Calculations on Cs2GeCl2Br2 (space group I4/mmm) with SevenNet-0 (machine-learned potential) yield an isotropic shear modulus μ (Hill approximation) of 3.96 GPa, an E_VRH of 10.91 GPa, a single-crystal elastic constant C11 of 34.28 GPa, a single-crystal elastic constant C12 of 10.25 GPa, a single-crystal elastic constant C13 of 6.39 GPa and a single-crystal elastic constant C33 of 22.63 GPa.